Computed values

Crystal  Symmetry  System  Method  Remark  Result
near-interface H interstitial in Al2O3/Si(001)  -  0.1 Å into the Si from interface 1, the upper (001) face of Si against Al2O3, bonded to 1 O at charge +1, bonded to 1 Si at charge -1  HSE06  one site in one model  net magnetic moment (spin only) in charge state -1 0.00 μ_B; distance from the H atom to its nearest bonded neighbor, Si, in the -1 charge state 1.502 Å; intrinsic atomic orbital (IAO) partial charge of H in charge state -1 -0.17 e
reaction H2* + I* → HI* + H* on Al/Cu-terminated θ-CuAl2(101)  -  -  harmonic transition-state theory on RPBE//rev-vdW-DF2  -  log10 of the forward rate coefficient in s⁻¹ per surface site at 200 °C, for unit coverages of the reactants -3.5; log10 of the forward rate coefficient in s⁻¹ per surface site at 300 °C, for unit coverages of the reactants -1.2; log10 of the forward rate coefficient in s⁻¹ per surface site at 400 °C, for unit coverages of the reactants 0.4; log10 k_b (s⁻¹ per site, unit coverages) at 300 °C 12.1
clean hexagonal La2O3(0001) after uptake of 3.3 HCl/nm²  -  removal of one surface atom as H2O(g), cell area 1.20 nm²  rev-vdW-DF2//r2SCAN+rVV10  not checked against measurements; a rebuilt layer, which a real surface needn't reach; an upper bound  lowest removal energy found among the sites, with any ligands supplied by the surface 1.21 eV
trigonal Pd-Al compound Pd2Al3  P-3m1, #164  freestanding 1.9-nm-thick (10-10)-oriented thin film, 16 atomic planes thick, aluminum outermost on each side  r2SCAN  this method missed its lab check on elements' work functions  workfunction ϕ 4.04 eV